{"formula": "HfNb2O8Ti", "sg": "Cmm2, No. 35", "xc": "optB88-vdW+U", "mean atomic volume [Å³/atom]": 12.2}
{"formula": "O6SnSr2Ti", "sg": "Fm-3m, No. 225", "xc": "SevenNet-0 (machine-learned potential)", "mean atomic volume [Å³/atom]": 13.1}
{"formula": "BiInMnTe4", "sg": "R3m, No. 160", "xc": "PBE+D3(BJ)", "mean atomic volume [Å³/atom]": 29.2}
{"formula": "ordered Ga0.5Al0.5N", "sg": "P3m1, No. 156", "xc": "r2SCAN", "mean atomic volume [Å³/atom]": 10.9}
{"formula": "Cr2Cl3Br3", "sg": "R3", "xc": "rev-vdW-DF2", "mean atomic volume [Å³/atom]": 24.1}
{"formula": "KLiN2Ti", "sg": "P-4m2, No. 115", "xc": "PBE", "mean atomic volume [Å³/atom]": 15.5}
{"formula": "Ge2Si9Sn", "sg": "Fmm2, No. 42", "xc": "r2SCAN", "mean atomic volume [Å³/atom]": 22.8}
{"formula": "Sn2Pb6Se5TeS2", "sg": "Pm", "xc": "PET-OMat-S (machine-learned potential)", "mean atomic volume [Å³/atom]": 29.9}